Computed values

gas-phase addition pathway from VOCl₃ + SiH₄ to V(SiH₃)(OH)Cl₃ by ωB97X-D3(BJ) -> q_Hirshfeld(V) in the first reactant 0.45 e, length of the hydrogen–silicon bond that reacts in the second reactant 1.48 Å, second-reactant Mayer bond order for the H–Si bond that undergoes reaction 0.96